GaAl5As6 [No. 25] (external pressure of 0.5 GPa) was studied in PBEsol, where its lowest zone-center optical phonon frequency (negative if imaginary) equals 60.57 cm-1, its mean clamped-ion dielectric constant equals 10.13 and its zero-frequency electronic refractive index (directional average) equals 3.183.

Fe4InGaN2 [P-6m2] was studied in PBEsol, where its lowest zone-center optical phonon frequency (negative if imaginary) equals 72.41 cm-1.

Within HSE06, AgAl2Te4 [No. 111] is found to have a lowest zone-center optical phonon frequency (negative if imaginary) of 48.25 cm-1.

K2MnBr4 [No. 139] was studied in MACE-MPA-0 (machine-learned potential) (remark: not the ground state), where its lowest zone-center optical phonon frequency (negative if imaginary) equals 21.81 cm-1.

Within SevenNet-0 (machine-learned potential), UAu2 [Cmcm] (remark: doubtful: it relaxed to a cell whose proportions differ from the given one's by over 8%) is found to have a lowest zone-center optical phonon frequency (negative if imaginary) of 16.45 cm-1.

Within MACE-MPA-0 (machine-learned potential), Cu2ZnGeS4 (copper zinc germanium sulfide) [No. 40] is found to have a lowest zone-center optical phonon frequency (negative if imaginary) of -33.69 cm-1.

Cs2SiH6 [Fm-3m] was studied in LDA, where its lowest zone-center optical phonon frequency (negative if imaginary) equals 77.00 cm-1, its mean clamped-ion dielectric constant equals 3.553, its zero-frequency electronic refractive index (directional average) equals 1.885 and its birefringence n∥ − n⊥ relative to the optic axis equals 0.000.

Within PBEsol, CaGeTe2 [P4/mmm] is found to have a lowest zone-center optical phonon frequency (negative if imaginary) of -99.11 cm-1.

Within GFN1-xTB (tight binding), Al7P4As3 [R3m] is found to have a lowest zone-center optical phonon frequency (negative if imaginary) of 36.60 cm-1.

MgPd5Al2 [No. 139] was studied in PBEsol, where its lowest zone-center optical phonon frequency (negative if imaginary) equals 107.8 cm-1.

Within PBEsol, SrGa2PtO6 [No. 148] is found to have a lowest zone-center optical phonon frequency (negative if imaginary) of 96.15 cm-1, a photon energy at which the absorption coefficient reaches 10 μm⁻¹ of 4.180 eV, a R(589 nm) of 14.96 %, an index of refraction n for 589 nm light of 2.261, an imaginary refractive index (589 nm) of 0.000 and an index of refraction n for 193 nm light of 1.169.

Nb2Hf2C3 [R3m] was studied in MACE-MPA-0 (machine-learned potential), where its lowest zone-center optical phonon frequency (negative if imaginary) equals 69.06 cm-1.